Calculated properties

crystal  space group  system  theory  remark  result
zinc-doped Hf0.5Zr0.5O2 in the polar Pca2_1 phase, Zn on 3.12% of cation sites with compensating V_O on 1.56% of O sites  -  (111) film, -2% epitaxial strain, one Zr16Hf15ZnO63 SQS supercell  DFT-PBEsol  not checked against measurements  mean static permittivity (at fixed strain) 23.5; static permittivity normal to the film (at fixed strain) 24.8; mean optical permittivity 5.30; static permittivity along the long axis a (at fixed strain) 20.2; static permittivity along b (at fixed strain) 24.7; static permittivity along the polar axis c (at fixed strain) 25.5
reactant complex (RC) of MoF6(g) + Si(NH2)(OSiH3)3(g) → Mo(NHSi(OSiH3)3)F5(g) + HF(g)  -  singlet; second reactant: a molecular model of an amino group on oxide; surface modeled: silicon oxynitride  ωB97X-D3(BJ)  -  entropy at 298 K and 1 bar relative to the separated reactants -200.1 J/(mol K); total Hirshfeld charge on the first reactant's atoms -0.16 e
silicon nitride  P63/m  β-Si3N4 prototype, stretched along [10-10] with all other strains free to relax  DFT-PBEsol  not checked against measurements  engineering tensile strain at the peak stress 22.5 %
gaseous P(vinyl)  -  name: vinylphosphorus  PBE0-D3(BJ)//ωB97X-D3(BJ)  -  electronic energy of the triplet relative to the singlet 0.25 eV
amorphous InGaZnO4 (cooled at 270 K/ps)  -  O atom (neighbours Ga at 1.82 Å (which has 3 O), Ga at 1.89 Å (4 O), In at 2.11 Å (6 O); 2.33 Å from the defect) at an O vacancy (charge +1; the missing O was bonded to 1 In, 1 Ga and 2 Zn; nearest metals Ga at 1.8 Å, Zn at 2.1 Å, In at 2.3 Å, Zn at 2.7 Å and Ga at 3.5 Å)  LAK on r2SCAN geometries  a learned potential made the glass; it may ionize in a larger cell; this form is never the stable one in HSE06  net s spin on the atom (in its PAW sphere) 0.007 electrons; net p spin on the atom (in its PAW sphere) 0.036 electrons
tetragonal ZrO2 in P42/nmc with Y at 6.25% and Sc at 6.25% of the cation sites and O vacancies at 3.12% of the O sites for charge neutrality  -  unstressed, disorder represented by a single Zr28Y2Sc2O62 quasirandom cell  HSE06 on r2SCAN+rVV10 geometries  not checked against measurements  calculated band gap (counting any defect levels) 5.59 eV
tetragonal (P42/nmc) HfO2:Er with Er at a cation-site fraction of 6.25% and compensating V_O at an O-site fraction of 1.56%  -  unstressed, disorder represented by a single Hf30Er2O63 quasirandom cell  DFT-r2SCAN  not checked against measurements; the tetragonal cell has distorted in this method  shortest edge of the pseudocubic cell 5.079 Å; middle edge of the pseudocubic cell 5.100 Å; longest edge of the pseudocubic cell 5.186 Å
amorphous InGaZnO_x (In/Ga/Zn molar ratio 1/2/1)  -  In atom (bonded to 5 O; to 6 O without the defect; 2.58 Å from the defect) at an O vacancy holding one H (charge -1; as H on metal; the missing O was bonded to 3 Ga; nearest metals In at 1.6 Å, Zn at 1.7 Å, In at 2.6 Å, Ga at 2.7 Å and Zn at 3.9 Å)  HSE06 on r2SCAN geometries  such values missed their lab check, which had only other elements; a learned potential made the glass; metals trap two of the electrons, and in HSE06 such forms are almost never as stable as charge +1  quadrupole coupling C_Q of ¹¹⁵In 151 MHz
CCHCO adsorbed on Cu(111)  -  -  RPBE//rev-vdW-DF2  the same calculation in rev-vdW-DF2 missed its lab check  formation energy (against CH4(g), H2O(g) and H2(g)) 6.88 eV
gas-phase reaction SiI3N(CH3)2 → SiI2N(CH3)2 + I  -  -  ωB97M-V//PBE0-D3(BJ)  -  reaction enthalpy at 298 K 277.6 kJ/mol
SiH2I2 adsorbed on bare β-Ga2O3(010)  -  coverage 0.73 per nm², intact  RPBE-D3//r2SCAN+rVV10  not checked against measurements; partly dissociated, with a bond stretched by over 18%; the surface is metastable, as it has a lower form; at best metastable, as a reacted form is lower in r2SCAN+rVV10  adsorption energy (negative if bound) -1.41 eV
magnesium oxide  -  Mg vacancy, charge +2, spin 2, about D4h symmetry, nucleus: O with 6 Mg at 2.06 to 2.14 Å, 2.95 Å from the atom with the most spin, mean of 8 alike  DD-PBE0 on HSE06 geometries  HSE06, which gave the structure, may spread the hole too far  isotropic ¹⁷O hyperfine coupling a -0.48 MHz; axial ¹⁷O hyperfine coupling b (A∥ = a + 2b) -1.07 MHz; quadrupole coupling eQVzz/h of ¹⁷O -0.63 MHz; net spin on the atom (in its Voronoi cell) 0.022 electrons
amorphous InGaZnO_x (In/Ga/Zn molar ratio 1/1/2)  -  O atom (neighbours Zn at 1.88 Å (which has 4 O), Zn at 1.90 Å (4 O), In at 2.13 Å (5 O); 3.12 Å from the defect) at an O vacancy holding one H (charge -1; as H on metal; the missing O was bonded to 1 In, 1 Ga and 2 Zn; nearest metals Zn at 2.1 Å, In at 2.3 Å, Zn at 2.3 Å, Ga at 2.5 Å and Ga at 3.4 Å)  DFT-r2SCAN  such values missed their lab check; a learned potential made the glass; metals trap two of the electrons, and in HSE06 such forms are almost never as stable as charge +1; includes a lasting rearrangement of the glass  quadrupole coupling C_Q of ¹⁷O 3.32 MHz; field-gradient asymmetry η 0.74
aqueous cleavage of the Si-O bond of Si(OSiH3)2(CH3)-OSiH3 (a cluster model of a low-k organosilicate) by acetic acid  -  3 extra explicit H2O, [etchant] = 1 M, associative alternative to the lowest pathway found  ωB97M-V/C-PCM//B3LYP-D4  this method missed its lab check  Gibbs energy barrier at 25 °C (largest rise from the reactants or any minimum reached first) 116.8 kJ/mol
t-hafnium oxide  -  Fe interstitial  r2SCAN with HSE06 band edges  a lower state may be missing; less sure for a partly filled d or f shell; an unsure finite-size correction; the host's gap may be too narrow  transition level above valence band (+6/+4) 1.73 eV; transition level below conduction band (+6/+4) 4.64 eV
sp²-hybridized amorphous BN  -  reaction B-N + NH3 → B-NH2 + H-N of one molecule with one B-N bond, attack on B bonded to 3 N, cleaving one typical 1.5 Å bond to N that links 3 B, at 114° and 115° to that bond  r2SCAN on r2SCAN+rVV10 geometries  the same calculation in r2SCAN+rVV10 missed its lab check on reaction energies; the glass is a bond-switching model; other bonds change too  reaction energy (from the free gas and the empty glass, negative if favourable) -0.41 eV
α-cristobalite SiO2(101) surface with 4.9 single silanol groups per nm²  -  band of the bend of OH bonded to Si (2 modes per cell) at the reacting site after the step O-MoCl4* + H2O → O-MoCl3(OH)* + HCl (earlier: MoCl5 binds at O-H and loses Cl as HCl), cell area 1.6 nm²  r2SCAN+rVV10  such values missed their lab check in r2SCAN+rVV10; the product may have lower forms  harmonic wavenumber of the band's lowest mode 991 cm-1; harmonic wavenumber of the band's highest mode 1024 cm-1
hydrolysis of In(OH)2(H2O)–AsH2 (a cluster mimicking InAs) at the In–As bond promoted by NH3(aq)  -  3 added explicit waters, c(etchant) = 1 mol/L, via initial addition of the new group to the metal  PBE0-D3(BJ)/SMD//B3LYP-D4  this method missed its lab check; includes the metal's uptake of water; the metal may hold too few waters  Gibbs energy of the third intermediate relative to the separated reactants (with the bond whole and no new group other than water on the metal, 25 °C) 45.8 kJ/mol; Gibbs energy of the product complex relative to the separated reactants (25 °C) 40.0 kJ/mol
C96H54 model of a-C:H at 36 at% H  -  one HCl molecule, bottleneck of one simulation cell, 27-membered C ring, centred 1.48 Å from the closest atom of the pristine glass, closest contact H···C 1.45 Å  r2SCAN+rVV10  not checked against measurements; the glass is a bond-switching model; for the intact gas, which may also react with the glass  barrier to permeation (highest point of the easiest path through the glass, relative to the free gas) 3.49 eV; barrier to diffusion (highest point of the easiest path through the glass, relative to the lowest site) 3.98 eV; zero-point correction to the barrier to permeation 0.07 eV
MoO2Cl2* + H* -> MoO2Cl* + HCl* on Mo (111)  -  -  harmonic transition-state theory on RPBE//rev-vdW-DF2  probably too high; only an estimate, as no saddle converged; a reactant or product has no intact minimum  log10 of the forward rate constant in s⁻¹ (200 °C, per site at unit coverages) -11.5; log10 of the forward rate constant in s⁻¹ (300 °C, per site at unit coverages) -6.8; log10 of the forward rate constant in s⁻¹ (400 °C, per site at unit coverages) -3.5
gas-phase reaction Ti(O)H2⁻ → Ti(O)H⁻ + H  -  -  ωB97M-V//ωB97X-D3(BJ)  not checked against measurements  dissociation energy at 0 K 3.32 eV
PH3/(2×2)-O/Ru(0001) with a quarter monolayer of hcp-site O  -  undissociated, 0.99 molecules/nm²  rev-vdW-DF2  not checked against measurements; at best metastable, as a reacted form is lower in r2SCAN+rVV10  adsorption energy (negative if bound) -1.82 eV
a-SiO2/a-InGaZnO4 stack  -  Zn atom (bonded to 3 O at 1.90 to 1.95 Å; 3.5 Å into the amorphous InGaZnO4 from the interface) in a stack  HSE06 ΔSCF  atoms' shifts narrowly missed their lab check; one small model of the interface  core-level Zn 2p binding-energy shift (relative to the mean line inside the amorphous InGaZnO4) 0.23 eV
zinc selenide  -  Sb atom occupying a Se lattice site  DD-RSH-CAM  a charge may not be stable; this method missed its lab check on levels  emission width at 300 K (electron capture at charge 0) 0.38 eV
C_i near the SiO2/4H-SiC interface, polar (0001) and (000-1) faces  -  C-face (000-1) 4H-SiC/a-SiO2 interface 2, 0.9 Å into the SiO2, 2 O + 1 Si bonds when charged +1, 2 O + 2 Si bonds when charged -2  DFT-HSE06  one site in one model; includes a wider rearrangement of the stack; the defect moves or rebonds away from this site; not converged with the cell's size; its depth differs with its charge; this method missed its lab check  effective correlation energy U (charge -1) 0.53 eV
the aqueous equilibrium [Cu(C2H7NO)(H2O)4]²⁺ + C2H7NO ⇌ [Cu(C2H7NO)2(H2O)2]²⁺ + 2 H2O  -  ligand, in any protonation state: ethanolamine  ωB97M-V/SMD//B3LYP-D4 with 12 explicit outer waters  this method missed its lab check; the method's mean absolute error on like measurements is 1.8 log units  log10 of the binding constant at 25 °C 6.6; standard Gibbs energy of reaction at 25 °C -37.6 kJ/mol
a-Al2O3/bixbyite In2O3(001)  -  Al atom (bonded to 4 O at 1.75 to 1.81 Å; 2.1 Å from the defect's centre; 2.0 Å into the amorphous Al2O3 from the interface) at an O vacancy (charge +2; 1.2 Å into the amorphous Al2O3 from the interface) in a stack  HSE06 ΔSCF  atoms' shifts narrowly missed their lab check; one small model of the interface; the frozen core made Al's shifts 12% off in test molecules; not converged with the cell's size  core-level Al 2p binding-energy shift (relative to the mean line inside the amorphous Al2O3 without the defect) 0.96 eV
silicon  -  substitutional Sb next to a native Si interstitial, charge state 0, total spin 1/2, point group approx. Cs  r2SCAN on HSE06 geometries  -  net spin on all the Sb atoms 0.40 electrons; net spin on all the Si atoms 0.60 electrons
gas-phase reaction ScCl2(NCO)⁻ → ScCl2 + NCO⁻  -  -  ωB97M-V//ωB97X-D3(BJ)  not checked against measurements; unsure, as CCSD(T) disagrees  dissociation energy at 0 K 3.58 eV
bare amorphous Al2O3  -  surface Al atom (bonded to 3 O, and to C of the adsorbate; 0.2 Å below the adsorbate-free surface's top heavy atom) beside reacted AlMe2Cl (split into C2H6Al (on Al and O) and Cl (on Al)), coverage 0.90 per nm²  r2SCAN on r2SCAN+rVV10 geometries  one small patch, and a learned potential made the glass; other products may be lower  Bader charge of Al (ground state) 2.46 e; Bader charge of Al (with the core hole, counting its charge) 2.83 e
methyl-terminated OSG (SiCOH) with Me/Si = 1.0 (Si22C22O33H66 cell)  -  reaction Si-CH3 + HCl → Si-Cl + CH4 of one molecule with one Si-CH3 bond, attack at the Si of one SiO3C1 unit, 1.84 Å bond picked for low saddle-point energy, leaving C attached to 3 H and 1 Si at 111°, 111° and 112° to this bond  transition-state theory on r2SCAN+rVV10  not checked against measurements; the glass is a bond-switching model; no tunnelling or back reaction  log10 of the prefactor in s⁻¹ (including the zero-point term, 25 °C) 11.9; log10 of the rate constant in s⁻¹ (once the molecule is beside the bond, 400 °C) -0.5; log10 of the rate per bond in s⁻¹ (in equilibrium with the gas at 1 bar, 400 °C) -3.9; log10 of the prefactor in s⁻¹ (including the zero-point term, 400 °C) 12.1; log10 of the rate constant in s⁻¹ (once the molecule is beside the bond, 900 °C) 4.9; log10 of the rate per bond in s⁻¹ (in equilibrium with the gas at 1 bar, 900 °C) 0.3
aqueous conversion of [WO2(OH)(H2O)3]⁺ (distorted octahedral, singlet) to [WO(OH)3(H2O)2]⁺ (octahedral, singlet)  -  reaction balanced with liquid water  ωB97M-V/SMD//B3LYP-D4 with no outer waters  not checked against measurements  standard Gibbs energy change at 25 °C -1.2 kJ/mol